{"compound": "reaction Al(CH3CH(CH2)CH3)3F* + TiF3* → Al(CH3CH(CH2)CH3)2F* + Ti(CH3CH(CH2)CH3)F3* on Al-terminated γ-TiAl(110)", "method": "RPBE//rev-vdW-DF2", "remark": "this method puts whole depositions too far uphill; may include the slab's own magnetism", "energy of reaction with all species adsorbed separately [eV]": -0.60}
{"compound": "*CH2CH + *O → *CH2C + *OH on Rh(111)", "method": "rev-vdW-DF2", "remark": "not checked against measurements", "energy of reaction with all species adsorbed separately [eV]": -0.19}